Simulation summary

| Formula | Space group | Functional | Result |
|---|---|---|---|
| InAg4 | I4/m | DFT-r2SCAN | average QTAIM charge of Ag -0.11 e; average QTAIM charge of In 0.44 e |
| Ti2Ni3Zn | P4/mmm | DFT-r2SCAN | average QTAIM charge of Ti 1.39 e; average QTAIM charge of Ni -0.95 e; average QTAIM charge of Zn 0.09 e |
| AuMgCsS2 | Cmme | r2SCAN+rVV10 | average QTAIM charge of Cs 0.82 e; average QTAIM charge of Mg 1.67 e; average QTAIM charge of Au -0.03 e; average QTAIM charge of S -1.23 e |
| GaV4Te4Se4 | F-43m | DFT-r2SCAN | average QTAIM charge of Ga 0.63 e; average QTAIM charge of V 1.26 e; average QTAIM charge of Te -0.59 e; average QTAIM charge of Se -0.83 e |
| Er2Ba3O5Cl2 | I4/mmm | DFT-r2SCAN | average QTAIM charge of Ba 1.56 e; average QTAIM charge of Er 2.11 e; average QTAIM charge of O -1.45 e; average QTAIM charge of Cl -0.82 e |
| Cs2Ag2Ni(SCN)6·2H2O | P21/c | r2SCAN+rVV10 | average QTAIM charge of Cs 0.87 e; average QTAIM charge of Ag 0.46 e; average QTAIM charge of Ni 1.40 e; average QTAIM charge of C 0.54 e; average QTAIM charge of O -1.22 e; average QTAIM charge of N -1.40 e |
| RhNiCa2Ge4 | Amm2 | DFT-r2SCAN | average QTAIM charge of Ca 1.37 e; average QTAIM charge of Ni -0.48 e; average QTAIM charge of Rh -0.96 e; average QTAIM charge of Ge -0.33 e |
| AlLa4 | I4/m | DFT-r2SCAN | average QTAIM charge of La 0.37 e; average QTAIM charge of Al -1.47 e |
| C13H11N | Pc | r2SCAN+rVV10 | average QTAIM charge of C 0.05 e; average QTAIM charge of H 0.06 e; average QTAIM charge of N -1.29 e |
| Cr2LaTlO8 | P4/nnc | DFT-r2SCAN | average QTAIM charge of Tl 0.86 e; average QTAIM charge of La 2.31 e; average QTAIM charge of Cr 2.21 e; average QTAIM charge of O -0.95 e |
| CoScH3 | Cmcm | DFT-r2SCAN | average QTAIM charge of Sc 1.74 e; average QTAIM charge of Co -0.19 e; average QTAIM charge of H -0.52 e |
| LaPd2Bi2 | P21/m | r2SCAN+rVV10 | average QTAIM charge of La 1.58 e; average QTAIM charge of Pd -0.71 e; average QTAIM charge of Bi -0.08 e |
| InAu2Pd5 | I4/mmm | DFT-r2SCAN | average QTAIM charge of Pd -0.14 e; average QTAIM charge of Au -0.10 e; average QTAIM charge of In 0.87 e |
| Ga3Nb2Ti4C3 | C2/c | DFT-r2SCAN | average QTAIM charge of Ti 1.50 e; average QTAIM charge of Nb 1.32 e; average QTAIM charge of Ga -0.88 e; average QTAIM charge of C -2.00 e |
| BaSrCa2Pt | P4/mmm | DFT-r2SCAN | average QTAIM charge of Ba 0.55 e; average QTAIM charge of Sr 1.02 e; average QTAIM charge of Ca 0.99 e; average QTAIM charge of Pt -3.33 e |
| CuSrBaGe | R3m | r2SCAN+rVV10 | average QTAIM charge of Ba 0.93 e; average QTAIM charge of Sr 0.81 e; average QTAIM charge of Cu -0.49 e; average QTAIM charge of Ge -1.25 e |